Simulation summary

With r2SCAN on HSE06 geometries, we obtain for the Se_O defect in α-quartz O2Si (P3_221) (charge -1, spin 1/2, about C1 symmetry, nucleus: O with 2 Si at 1.58 to 1.67 Å, 1.67 Å from the atom with the most spin) (remark: this charge is never the stable one; in a test radical the isotropic part was over 25% off the all-electron value) a ¹⁷O Fermi contact term of -24.1 MHz and an A_dip(¹⁷O) (A∥ = A_iso + 2A_dip) of -1.60 MHz.
Calculations on the gas-phase dissociative ionization e⁻ + Ga(SMe)3 → Ga(SMe)2 + SMe⁺ + 2 e⁻ with PBE0-D3(BJ)//ωB97X-D3(BJ) (remark: not checked against measurements) yield a thermochemical onset at 0 K of 12.39 eV.
Calculations on an O atom (neighbours In at 2.06 Å (which has 6 O), In at 2.07 Å (5 O), In at 2.09 Å (5 O)) in amorphous InGaZnO4 cooled from the melt at 3 K/ps (quenched sample no. 2, free of defects, convolved with a 1 eV broadening function, energies calibrated on the observed peak of ZnO) with r2SCAN with half a core hole (remark: such values missed their lab check; a learned potential made the glass) yield a X-ray absorption peak energy Ep (O K edge, 5th of 5 peaks) of 546.5 eV.
Calculations on the reaction GaCl3(g) + H* → GaCl2* + HCl(g) (exchange with a surface group; the molecule's Cl atom bonds to the surface group's H atom, and the rest of the molecule stays on the surface) at a surface Al atom on H/AlN(0001) (75% H coverage of the top-layer atoms, lateral cell area 1.00 nm²) with ωB97M-V//r2SCAN+rVV10 (remark: not checked against measurements) yield an E_ads before reaction (negative = bound) of -2.16 eV.
With transition-state theory on RPBE//r2SCAN+rVV10, we obtain for the reaction BH3(g) → BH2* + H* (dissociative adsorption) at the two atoms of one dimer (bare Ge and bare Ge) on otherwise H-terminated Ge(001)-(2×1) (2.56 nm² surface cell) (remark: r2SCAN+rVV10 missed its lab check on barriers) a base-10 logarithm of the rate constant (s⁻¹) at 300 °C, with the adsorbed state as the initial state of 12.1.
With PBEsol ΔSCF on r2SCAN+rVV10 geometries, we obtain for an F atom (bonded to Mo, and to Ti of the surface; accepting an H bond from O; one of 3 alike) of intact adsorbed MoF6 on TiN(111) with a mixed O/OH termination (O:OH = 2:1) filling all sites of the next N layer (coverage = 1.08/nm2) (remark: not checked against measurements; an idealized termination; may be in another magnetic state; a bond of the surface opens) a BE(F 1s) + Φ(adsorbate-free surface) − BE(F 1s, F bonded to Mo in MoF6 gas) of -4.77 eV.
Calculations on F* + Si3H8* → HF* + SiH3SiH2SiH2* on Si-terminated Mo3Si(110) with harmonic transition-state theory on RPBE//rev-vdW-DF2 yield a log10 of the forward rate constant in site⁻¹ s⁻¹ at 200 °C and unit coverages of -3.6, a log10 of the forward rate constant in site⁻¹ s⁻¹ at 300 °C and unit coverages of -0.6 and a log10 of the forward rate constant in site⁻¹ s⁻¹ at 400 °C and unit coverages of 1.5.
With r2SCAN+rVV10, we obtain for Ge-substituted Hf0.5Zr0.5O2 with the tetragonal P42/nmc structure and an Ge cation fraction of 6.25% (epitaxially strained to the (111) plane of the polar phase at -3% biaxial strain, in its own lowest-energy orientation, single Hf15Zr15Ge2O64 SQS) (remark: the tetragonal cell is distorted, and is tetragonal only on average) a volumetric mass density of 8.139 g cm⁻³ and an effective frequency of the polar phonons of 264 cm-1.
With ωB97M-V//ωB97X-D3(BJ), we obtain for the dissociative attachment process e + TaF3Cl → Cl⁻ + TaF3 in the gas phase (remark: not checked against measurements) a thermochemical onset at 0 K of 0.49 eV.
With DFT (PBEsol), we obtain for the Ge_Si defect in 4H-CSi (P6_3mc) (4H phase, neutral defect on the Si h site) a distance between Ge and its 3 nearest C neighbours of 1.96 Å, a spring constant along the Ge–C axis for each of the 3 nearest C atoms of 10.8 eV/Å², a distance between Ge and its 4th closest C neighbour of 1.97 Å and a spring constant along the line from germanium to the 4th closest carbon atom of 10.1 eV/Å².
With r2SCAN meta-GGA, we obtain for Cu self-diffusion along the Σ13 (320)[001] symmetric tilt grain boundary in fcc Cu (remark: this method missed its lab check) a diffusion activation energy along [001], including any defect formation of 0.71 eV.
With optB88-vdW//rev-vdW-DF2, we obtain for the reaction CH3CH(CH)NC(CH3)NCH(CH2)CH3* + O* → CH3CH(CH)NC(CH3)NCH(CH)CH3* + OH* on Co(0001) (remark: the same calculation in rev-vdW-DF2 missed its lab check; the barrier may be far too high, as the path may not begin at the reactant's lowest pose) an E_act vs. separately adsorbed reactants of 1.36 eV.
With r2SCAN with HSE06 band edges, we obtain for the P_Hf defect in monoclinic HfO2 (remark: this method missed its lab check) a highest stable defect charge state of 1 e and a lowest stable defect charge state of -1 e.
Calculations on beryllium- and fluorine-doped TiO2 anatase (1 Be in place of titanium and 2 F in place of oxygen in 16 formula units) (relaxed to zero stress, lowest-energy configuration sampled, SG P1) with r2SCAN+rVV10 (remark: not checked against measurements) yield an O weight at the valence band maximum (VBM) of 0.96 and a CBM Ti fraction of 0.97.
Calculations on the recoil ejection of SiF from the surface of initially clean Si(100)-p(2×2) (asymmetric dimers) with 6.8 F/nm² added (individual trajectory after a 8.498 eV surface-normal kick toward the vacuum on SiF as a whole, linked to the slab by 3 Si–Si bonds, its Si located 1.51 Å below the uppermost atom, 1.18 nm² cell at 0 K) with r2SCAN molecular dynamics yield a maximum substrate atom displacement at the moment of SiF escape of 1.30 Å.
Calculations on loss of chlorine to the surface, cyclo[CH(SiCl2)CHCHCHCH]* → cyclo[CH(SiCl)CHCHCHCH]* + Cl*, on Ni-terminated δ-Ni2Si(100) (axes b < a < c) with optB88-vdW//rev-vdW-DF2 (remark: the same calculation in rev-vdW-DF2 missed its lab check) yield an intrinsic activation energy of the surface step, from the adsorbed reactant of 0.27 eV.